Compound, System, Theory, Mean Bader charge on 3 Ga atoms at 4.3 Å from the defect centre [e], Mean Bader charge on 3 As atoms at 4.7 Å from the defect centre [e]
gallium arsenide GaAs, "arsenic–carbon defect pair (As_Ga–C_As), in the q = -1 charge state", r2SCAN meta-GGA, 0.66, -0.67